First-principles data

formula & system & method & remark & quadrupole coupling C_Q of ¹⁷O [MHz] & field-gradient asymmetry η \\
\hline
amorphous InGaZnO4 & O atom (bonded to 2 In and 1 Zn; 2.80 Å from the defect) at interstitial H (charge -1; as H on metal; nearest metals Zn at 1.6 Å, Zn at 1.8 Å, Ga at 2.6 Å, Zn at 2.7 Å and In at 3.2 Å) & r2SCAN & such values missed their lab check; a learned potential made the glass; usually not the lowest form at this charge & 4.01 & 0.40 \\